{"formula": "PuOsB4", "sg": "Cmmm", "case": "(010) surface, 4.7 Å film", "xc": "r2SCAN", "remark": "not the ground state", "surface energy σ [J/m2]": 2.65}
{"formula": "(100) orthorhombic HgTe2Zn surface", "sg": "Pna21, no. 33", "case": "11.5 Å thick film", "xc": "vdW-DF-C09", "remark": "doubtful: it includes the strain energy of another functional's geometry", "surface energy σ [J/m2]": 0.33}
{"formula": "(101) tetragonal CoCuSn4 surface", "sg": "P4/mmm, no. 123", "case": "14.4 Å thick film", "xc": "LDA", "remark": "doubtful: it includes the strain energy of another functional's geometry", "surface energy σ [J/m2]": 0.78}
{"formula": "(100) tetragonal Ga2LaPdRh surface", "sg": "P4/nmm, no. 129", "case": "8.7 Å thick film", "xc": "LDA", "remark": "doubtful: it includes the strain energy of another functional's geometry", "surface energy σ [J/m2]": 1.46}